Calculated properties

r2SCAN+SOC run on Pt₃Rh₂La (Cmmm) finished: E_form = -0.7 eV per atom
MS1 run on CuMgP (P6₃mc) finished: E_form = -0.4 eV per atom